1. FeSi2 (P4/mmm), Re substitutional on Fe, site fraction 1/8: BEEF-vdW substitution energy E_sub 0.93 eV
2. Ge2Ni3Si2Zr (Pm), neutral Si vacancy (10-fold site), 32-atom supercell, referenced to the pure elements: PBEsol (remark: doubtful: a label or description may not fit the structure that was computed) defect formation enthalpy ΔHf 0.64 eV
3. Nb2RhV3 (P63/mmc): MS-PBEl (remark: doubtful: it includes the strain energy of another functional's geometry) ΔHf -0.25 eV per atom
4. C40 Si2Ti (P6222), Cd substitutional on Si, x_Cd = 16.7%: SOGGA density of electronic states g(E) within roughly 0.4 eV on either side of the Fermi level 0.666 states/eV per atom